Calculated properties

DFT-PBE run on lithium nickel vanadate (LiNiVO₄) (space group Cmcm) finished: unit-cell edge length a = 5.628 Å, b = 8.555 Å, cell length c = 6.204 Å
DFT-PBEsol run on ZnCd₂SeTe₂ (space group Imm2), Zn-site Cu, 1 in 5 finished: unit-cell edge length a = 4.355 Å, b = 4.391 Å, cell length c = 18.65 Å, average distance from the impurity site to the 4 nearest atoms = 2.505 Å, volumetric strain based on volume per atom = -0.964 %
DFT-PBEsol run on Co, (001) film, about 14 Å thick finished: unit-cell edge length a = 2.454 Å, nearest-neighbor distance averaged over all atoms = 2.421 Å, height difference Δz between the highest and lowest atoms = 12.00 Å
DFT-PBEsol run on ordered In₀.₅Ga₀.₅N (space group Cm), Ga-site Cd (site 1 of 3), 16.7% Cd finished: unit-cell edge length a = 12.54 Å, b = 3.379 Å, cell length c = 8.051 Å, average distance from the impurity site to the 4 nearest atoms = 2.204 Å, volumetric strain based on volume per atom = 2.785 %
DFT-PBE run on W2MoN3 (space group P-62m) finished: unit-cell edge length a = 4.973 Å, cell length c = 2.884 Å, mass density = 13.60 g/cc, nearest-neighbor distance averaged over all atoms = 2.192 Å, minimum atomic pair distance r_min = 2.186 Å
DFT (LDA) run on ordered Sn₀.₂₅Si₀.₇₅O₂ (space group Cmmm), Si-site Al (site 1 of 2), 1 in 6 finished: unit-cell edge length a = 6.046 Å, b = 6.181 Å, cell length c = 5.687 Å, average distance from the impurity site to the 6 nearest atoms = 1.889 Å, volumetric strain based on volume per atom = 1.696 %
DFT-PBE run on Sc2AlN3 (space group P4/nmm), Zn substituting for Al, 1 in 8 finished: unit-cell edge length a = 3.141 Å, cell length c = 13.00 Å, average distance from the impurity site to the 6 nearest atoms = 2.249 Å, volumetric strain based on volume per atom = 0.651 %
DFT-PBE run on ordered AlP₀.₅Sb₀.₅ (space group Cm) finished: unit-cell edge length a = 13.69 Å, b = 4.143 Å, cell length c = 7.189 Å, mass density = 3.419 g/cc, nearest-neighbor distance averaged over all atoms = 2.464 Å, interaxial angle β in the conventional cell = 100.1 °
DFT-PBEsol run on ordered Sn₀.₂₅Si₀.₇₅C (space group P3m1) finished: unit-cell edge length a = 3.201 Å, cell length c = 10.54 Å
DFT-PBEsol run on wurtzite ZnSe (space group P63mc) finished: unit-cell edge length a = 3.974 Å, cell length c = 6.530 Å; vs observed: a = 3.98, c = 6.53 Å (wurtzite)
DFT-PBEsol run on Ge₃C (space group P3m1) finished: unit-cell edge length a = 3.589 Å, cell length c = 6.133 Å
DFT-PBE run on ordered TiGa₀.₅Al₀.₅ (space group Pmmm) finished: unit-cell edge length a = 2.833 Å, b = 4.021 Å, cell length c = 5.622 Å, mass density = 4.989 g/cc, nearest-neighbor distance averaged over all atoms = 2.807 Å, minimum atomic pair distance r_min = 2.802 Å